Within HSE06, rhombohedral BiAlO3 (R3c) is found to have a calculated E$_g$ of 4.22 eV.
Within r2SCAN, bridgmanite (magnesium metasilicate) (No. 62) is found to have an incompressibility of 257 GPa. In experiments on it, the bulk modulus is 247 GPa (perovskite).
Within r2SCAN, Ca$_2$Y$_2$Al$_4$O$_{11}$ (calcium yttrium aluminum oxide) (No. 8) is found to have a high-frequency dielectric constant ε$_∞$ (r2SCAN) of 3.56.
BaY2ZnO5 (I4/mcm) was studied in r2SCAN, where its optical permittivity ε$_{opt}$ equals 4.29, its minimum optical phonon frequency at q = 0 equals 89 1/cm and its highest phonon frequency at Γ with the non-analytical term correction equals 688 1/cm.
Within Boltzmann equation in r²SCAN, molybdenum dinitride (No. 187) is found to have a wave-like tunneling fraction of the lattice thermal conductivity at 300 K from the Boltzmann transport equation with r2SCAN of 0.01 %, a κ$_L$,max/κ$_L$,min at 300 K (r2SCAN, BTE) of 1.27, a κ$_{lat}$ along the lowest-conductivity axis (T = 300 K, BTE, r²SCAN) of 143.19 W/m·K, a r2SCAN Boltzmann-equation mean phonon linewidth relative to frequency at 300 K of 0.20 % and an average lattice thermal conductivity at 300 K (r2SCAN) of 155.8 W/m·K.
DyZr$_3$Ir$_2$ intermetallic (No. 227) (double counting: fixed, bands: r2scan, kelvin: 600) was studied in r²SCAN+DMFT at 600 K with a fixed double counting (remark: with mostly assumed scattering), where its paramagnetic-state electron thermal conductivity at 600 K from dynamical mean-field theory equals 15.5 W/m·K.
Within r2SCAN, perovskite scandium chromite is found to have a net spin moment of 0.00 μB per atom.
KIn$_2$Sb$_2$ (potassium indium antimonide) (No. 194) was studied in r²SCAN+rVV10, where its cell volume per atom equals 35.3 A^3/atom.
Within r²SCAN+rVV10, MgAlCrS$_4$ (magnesium aluminum chromium sulfide) (No. 74) is found to have a cell volume per atom of 18.7 A^3/atom.
Within isotropic Eliashberg theory in r²SCAN, MoGa12 (Im-3m) is found to have a superconducting critical temperature T$_c$ (isotropic Migdal–Eliashberg, r2SCAN, with any spin–orbit coupling correction) of 0.0 K.
NaGaO2 (Pna21) was studied in r2SCAN, where its volumetric mass density equals 3.95 g/cm³, its decomposition energy ΔE$_d$ (compound minus competing phases) equals -115 meV per atom and its cohesive energy E$_c$ equals 4.44 eV per atom. As measured, it has a density of 3.91 g/cm³ (β-NaFeO2 type).
Mg$_2$ZnTe$_3$ (magnesium zinc telluride) (No. 36) was studied in r2SCAN, where its volumetric mass density equals 4.29 g/cm³, its decomposition energy ΔE$_d$ (compound minus competing phases) equals 12 meV per atom and its cohesive energy E$_c$ equals 2.84 eV per atom.
Within r²SCAN+U, MgNiMn3O8 (Pmn21) is found to have a volumetric mass density of 4.78 g/cm³ and a decomposition energy ΔE$_d$ (compound minus competing phases) of 13 meV per atom.
Within r2SCAN, Fe$_3$AlC (iron aluminum carbide) (No. 166) is found to have a cell volume per atom of 11.1 A^3/atom.
Within r2SCAN, Y$_8$As$_3$S$_4$ (No. 12) is found to have an incompressibility of 84 GPa.
ordered PbSe$_{0.75}$S$_{0.25}$ (No. 123) was studied in r²SCAN+rVV10, where its incompressibility equals 56 GPa.